Calculated properties

crystal	space group	theory	result
Ba₂In₄GaAl₃	P-4m2	r²SCAN	Bader volume averaged over Ba sites 28.4 Å^3; Bader volume averaged over In sites 31.0 Å^3; Bader volume averaged over Ga sites 24.1 Å^3; Bader volume averaged over Al sites 20.6 Å^3
ErCl₃	C2/m	r2SCAN+rVV10	Bader volume averaged over Er sites 14.1 Å^3; Bader volume averaged over Cl sites 33.2 Å^3
Ta6FeIn	Pm-3	r²SCAN	Bader volume averaged over Ta sites 17.6 Å^3; Bader volume averaged over Fe sites 15.6 Å^3; Bader volume averaged over In sites 19.4 Å^3
ScPdGa₃	Pm-3m	r²SCAN	Bader volume averaged over Sc sites 11.4 Å^3; Bader volume averaged over Pd sites 19.0 Å^3; Bader volume averaged over Ga sites 17.5 Å^3
AuGaSe₂	Cc	r2SCAN+rVV10	Bader volume averaged over Au sites 25.2 Å^3; Bader volume averaged over Ga sites 14.0 Å^3; Bader volume averaged over Se sites 27.9 Å^3
TiNi₅P	P4/mmm	r²SCAN	Bader volume averaged over Ti sites 9.0 Å^3; Bader volume averaged over Ni sites 11.8 Å^3; Bader volume averaged over P sites 12.8 Å^3
K₃MnH₅	I4/mcm	r²SCAN	Bader volume averaged over K sites 22.5 Å^3; Bader volume averaged over Mn sites 18.3 Å^3; Bader volume averaged over H sites 15.8 Å^3
BaAs₂	P2₁/c	r2SCAN+rVV10	Bader volume averaged over Ba sites 28.1 Å^3; Bader volume averaged over As sites 30.7 Å^3
LaBiSb2	P4/mmm	r2SCAN+rVV10	Bader volume averaged over La sites 22.9 Å^3; Bader volume averaged over Bi sites 30.2 Å^3; Bader volume averaged over Sb sites 31.6 Å^3
Ir4CuB3	Pmmm	r²SCAN	Bader volume averaged over Ir sites 15.4 Å^3; Bader volume averaged over Cu sites 10.7 Å^3; Bader volume averaged over B sites 6.0 Å^3
TlAl₃(BO₃)₄	R32	r²SCAN	Bader volume averaged over Tl sites 15.0 Å^3; Bader volume averaged over Al sites 3.2 Å^3; Bader volume averaged over B sites 1.4 Å^3; Bader volume averaged over O sites 12.4 Å^3
Ba₂Ca₂Mg₁₅	R-3m	r²SCAN	Bader volume averaged over Ba sites 33.2 Å^3; Bader volume averaged over Ca sites 17.8 Å^3; Bader volume averaged over Mg sites 29.2 Å^3
RbNa₂LaCl₆	R3	r2SCAN+rVV10	Bader volume averaged over Rb sites 28.6 Å^3; Bader volume averaged over Na sites 9.1 Å^3; Bader volume averaged over La sites 21.6 Å^3; Bader volume averaged over Cl sites 36.3 Å^3
V5Ru4Ir	P4/mmm	r²SCAN	Bader volume averaged over V sites 9.3 Å^3; Bader volume averaged over Ru sites 17.3 Å^3; Bader volume averaged over Ir sites 19.7 Å^3
Tl₂SrPu₃O₁₂	P-1	r2SCAN+U	Bader volume averaged over Tl sites 30.6 Å^3; Bader volume averaged over Sr sites 16.9 Å^3; Bader volume averaged over Pu sites 13.5 Å^3; Bader volume averaged over O sites 15.3 Å^3
NbO2	P21/c	r²SCAN	Bader volume averaged over O sites 13.0 Å^3
NiCr₂S₄	C2/m	r²SCAN	Bader volume averaged over Ni sites 10.2 Å^3; Bader volume averaged over Cr sites 9.4 Å^3; Bader volume averaged over S sites 21.0 Å^3
SrYPd₄In₂	P-6m2	r²SCAN	Bader volume averaged over Sr sites 19.6 Å^3; Bader volume averaged over Y sites 15.4 Å^3; Bader volume averaged over Pd sites 23.6 Å^3; Bader volume averaged over In sites 22.1 Å^3
La₆Te₃SeS₂	C2/m	r2SCAN+rVV10	Bader volume averaged over La sites 24.0 Å^3; Bader volume averaged over Te sites 41.5 Å^3; Bader volume averaged over Se sites 32.1 Å^3; Bader volume averaged over S sites 28.8 Å^3
TaVGe	P4/nmm	r²SCAN	Bader volume averaged over Ta sites 15.8 Å^3; Bader volume averaged over V sites 11.2 Å^3; Bader volume averaged over Ge sites 18.4 Å^3
ScZnGaSi	Pmmm	r²SCAN	Bader volume averaged over Sc sites 10.7 Å^3; Bader volume averaged over Zn sites 15.3 Å^3; Bader volume averaged over Ga sites 17.6 Å^3; Bader volume averaged over Si sites 20.4 Å^3
Ti₃NiZn₂	P4mm	r²SCAN	Bader volume averaged over Ti sites 12.4 Å^3; Bader volume averaged over Ni sites 15.4 Å^3; Bader volume averaged over Zn sites 17.1 Å^3
C13H10Cl2N2O	C2/c	r2SCAN+rVV10	Bader volume averaged over C sites 9.9 Å^3; Bader volume averaged over H sites 5.6 Å^3; Bader volume averaged over O sites 15.4 Å^3; Bader volume averaged over N sites 13.9 Å^3; Bader volume averaged over Cl sites 31.9 Å^3
Zr4C2P	Cmcm	r²SCAN	Bader volume averaged over Zr sites 14.2 Å^3; Bader volume averaged over C sites 15.2 Å^3; Bader volume averaged over P sites 23.7 Å^3